ZnVO3 (Pnma) / HSE06 / largest single-site spin moment (m_max): 0.866 μB
Cu3N (Pm-3m), Ag substituting for Cu, 1 in 24 / r2SCAN+SOC (remark: doubtful: it includes the strain energy of another functional's geometry) / ΔE_sub: 0.82 eV
TlIn5S6 (#11) / r²SCAN / theoretical max. energy gap near EF: 1.351 eV / theoretical occupied-unoccupied gap: 1.351 eV
Mn2Co4AlGe (#166), substitutional Mg on the Mn site, 1/8 substitution / PBEsol / ΔE_sub: 0.57 eV
BaCaAu10 (Pmmm) / PBEsol / density of states within about 0.4 eV of the Fermi energy: 0.359 states/eV per atom
MnNi3Ga2 (P-3m1), (10-10) surface, 14.0 Å film / HSE06 (remark: doubtful: it includes the strain energy of another functional's geometry) / surface energy per unit area: 1.75 J m-2
(0 1 0)-oriented Ag2InSe2S surface (#9), slab thickness = 12.5 Å / LDA / work function: 5.87 eV
Ba2Sr6Au (Fm-3m) / HSE06 / density of states within about 0.4 eV of the Fermi energy: 0.968 states/eV per atom
TiNb5Ge2 (#38) / PBEsol / density of states within about 0.4 eV of the Fermi energy: 0.756 states/eV per atom / highest Γ-point phonon frequency of the simulation cell: 265.6 cm⁻¹ / formation energy referenced to the Cmcm phases of Ti3Ge and Nb3Ge: 23.03 meV atom⁻¹
alpha-cristobalite GeO2 (P41212), Se substituting for Ge, 1 in 8 / CAM-B3LYP / theoretical max. energy gap near EF: 7.360 eV / theoretical occupied-unoccupied gap: 7.360 eV [measured: undoped GeO2 (rutile, P42/mnm): band gap 4.6 eV]
Cd5HgS2Se4 (#143) / HSE06 / formation energy per atom: -0.69 eV per atom
A15 Nb3Ir, substitutional Cu on the Nb site, 1/24 substitution / HSE06 (remark: doubtful: it includes the strain energy of another functional's geometry) / ΔE_sub: 1.64 eV
(1 0 0)-oriented LaNi2SnP surface (#129), slab thickness = 10.6 Å / SevenNet-0 (machine-learned potential) / surface energy per unit area: 0.81 J m-2
MgMn2F6 (#148) / MACE-MPA-0 (machine-learned potential) / Voigt–Reuss–Hill shear modulus: 20.09 GPa / Hill Young's modulus EH: 52.16 GPa / C11: 75.45 GPa / C12: 42.57 GPa / C13: 15.11 GPa / C33: 91.61 GPa
WMoO6 (#6), ultrathin sheet, number of layers: 1 / PBEsol (remark: doubtful) / IP: 8.65 eV
AgZnGaSe3 (Cm), (010) surface, 8.0 Å film / r²SCAN / theoretical lowest direct bandgap: 1.979 eV
IrRh4 (#166), substitutional Pd on the Rh site (next to 3 Ir and 9 Rh), 1/28 substitution / r2SCAN+rVV10 (remark: doubtful: it includes the strain energy of another functional's geometry) / ΔE_sub: 0.37 eV
Zr5AlPb2 (I4/mcm), (101) surface, 7.4 Å film / r²SCAN / work function: 3.53 eV
Cs2TiBr5I (#107) / PBEsol / formation energy per atom: -1.63 eV per atom
Ba3Ti2SnO9 (#35), neutral Sn-on-Ti antisite, supercell of 30 atoms / HSE06 / theoretical max. energy gap near EF: 4.439 eV / theoretical occupied-unoccupied gap: 4.439 eV
CaPb2Te3 (P-3m1), (10-10) surface, 11.8 Å film / r2SCAN+SOC / E_vac − E_CBM: 4.23 eV
TaNbC2 (#160), substitutional S on the C site (site 5 of 8), 12.5% S-doped / HSE06 / density of states within about 0.4 eV of the Fermi energy: 0.272 states/eV per atom
VCr8 (#139) / PET-OMat-S (machine-learned potential) / average volume per atom: 11.7 Å³/atom
Cd4Zn4S5Te3 (#156), neutral Zn vacancy (next to 4 Te), supercell of 48 atoms / r²SCAN (remark: doubtful: the moment doesn't fit the electron count, so bands are partly filled on this k-mesh) / net magnetic moment of the simulation cell (spin only): 0.534 μB / largest single-site spin moment (m_max): 0.056 μB